DFT results

According to r²SCAN+rVV10, a bilayer of H-MoSTe (Te-Mo-S from the bottom) on H-MoSTe (S-Mo-Te from the bottom) in AbA BcB stacking (sites lettered from the bottom, anions in capitals) (remark: not checked against measurements) has a perpendicular distance between facing atomic planes of neighbouring layers of 3.728 Å, a ΔV (top vacuum − bottom vacuum) of -19.1 mV, a wavenumber of the rigid-layer shear mode of 14.4 cm-1, a rigid-layer LBM frequency of 26.6 cm-1, a valence band splitting at the K point (top two bands) of 31 meV and a change in average atomic-site electrostatic potential from the bottom layer to the top layer of -15.8 mV.

According to optB86b-vdW, a 2-QL Al2Se3 film (α-In2Se3 prototype) with AcBbA–BcCaB stacking and a tetrahedral–tetrahedral interface (bottom-up stacking notation, uppercase anions) (remark: not checked against measurements; sensitive to the choice of valence shells) has a perpendicular distance between facing atomic planes of neighbouring layers of 3.292 Å.

According to LDA, bilayer WSi2N4 in the parallel AbBcBbA BcCaCcB configuration (ε_biaxial = +2%, registry given bottom first, anions in caps) (remark: not checked against measurements) has a perpendicular distance between facing atomic planes of neighbouring layers of 2.974 Å, a ΔV (top vacuum − bottom vacuum) of 182.6 mV, a wavenumber of the rigid-layer shear mode of 15.6 cm-1, a rigid-layer LBM frequency of 24.3 cm-1 and a change in average atomic-site electrostatic potential from the bottom layer to the top layer of 178.0 mV.

At the optB86b-vdW level, a vertically stacked bilayer of SnSSe over SnS2 (SnSSe ordered Se-Sn-S from below) in AbC AbC stacking (stacking listed bottom to top, anions in uppercase, layers strained to a common in-plane lattice constant) (remark: not checked against measurements; sensitive to the choice of valence shells) shows a perpendicular distance between facing atomic planes of neighbouring layers of 2.973 Å.

At the rev-vdW-DF2 level, a bilayer of GaSe-type GaInSe2 (Se-In-Ga-Se from the bottom) on SnSe2 in AbC AccA stacking (sites lettered from the bottom, anions in capitals, strained to a common lattice) (remark: not checked against measurements; sensitive to the choice of valence shells) shows a perpendicular distance between facing atomic planes of neighbouring layers of 3.033 Å.

At the r²SCAN+rVV10 level, a 2-QL In2S3 film (α-In2Se3 prototype) with AcBbA–BcCaB stacking and a tetrahedral–tetrahedral interface (at 8 GPa vertical pressure, sites listed from the bottom up, capitals for anions) (remark: not checked against measurements; a layer's own planes slip at some shifts, so it may keep its form only by symmetry) shows a perpendicular distance between facing atomic planes of neighbouring layers of 2.393 Å, a ΔV (top vacuum − bottom vacuum) of 59.2 mV, a wavenumber of the rigid-layer shear mode of 33.3 cm-1, a rigid-layer LBM frequency of 55.6 cm-1, a change in average atomic-site electrostatic potential from the bottom layer to the top layer of 65.1 mV and an electron transfer from the bottom layer to the top layer of -0.69 ×10¹² cm⁻².

According to LDA, an antiparallel bilayer of CdI2-type ZnBr2 on SnSe2 in AbC AcB stacking (sites lettered from the bottom, anions in capitals, strained to a common lattice) (remark: not checked against measurements) has a perpendicular distance between facing atomic planes of neighbouring layers of 3.057 Å, a ΔV (top vacuum − bottom vacuum) of 160.6 mV, a wavenumber of the rigid-layer shear mode of 15.1 cm-1 and a rigid-layer LBM frequency of 28.4 cm-1.

According to optB86b-vdW, a ZrSSe monolayer on a GaSe monolayer in AbbA BcA stacking, with ZrSSe ordered Se-Zr-S from the bottom (stacking listed bottom to top, anions in uppercase, layers strained to a common in-plane lattice constant) (remark: not checked against measurements; sensitive to the choice of valence shells) has a perpendicular distance between facing atomic planes of neighbouring layers of 3.103 Å.

At the rev-vdW-DF2 level, a bilayer of GaSe-type GaInS2 (S-Ga-In-S from the bottom) on ZrS2 in AbC AbbA stacking (stacking listed bottom to top, anions in uppercase, layers strained to a common in-plane lattice constant) (remark: not checked against measurements) shows a perpendicular distance between facing atomic planes of neighbouring layers of 2.960 Å, a ΔV (top vacuum − bottom vacuum) of -351.5 mV, a wavenumber of the rigid-layer shear mode of 19.3 cm-1 and a rigid-layer LBM frequency of 34.2 cm-1.

According to LDA, a bilayer of SnSSe (S-Sn-Se from the bottom) on PtSe2 in AbC AcB stacking (sites lettered from the bottom, anions in capitals, strained to a common lattice) (remark: not checked against measurements; rough, as the gap is nearly or fully closed) has a perpendicular distance between facing atomic planes of neighbouring layers of 2.672 Å, a ΔV (top vacuum − bottom vacuum) of 368.3 mV, a wavenumber of the rigid-layer shear mode of 19.7 cm-1 and a rigid-layer LBM frequency of 25.7 cm-1.